Computed values

* CoZrHf2 [Cmc21, #36], -1.6% uniaxial strain along [100]: r2SCAN-L N(E) within ~0.2 eV of EF 1.211 states/eV per atom
* MnPd2Al4 [R-3m], on the lattice of MnNi2Al4: LDA N(E) within ~0.2 eV of EF 0.619 states/eV per atom, spin polarization near EF -58.25 %, largest local magnetic moment (spin contribution) 1.270 μB, magnetocrystalline anisotropy K per atom (K > 0 for an easy axis) -0.007 meV/atom, E_MCA/V (easy axis positive) -0.085 MJ/m³, orbital magnetic moment of the most magnetic element 0.053 μB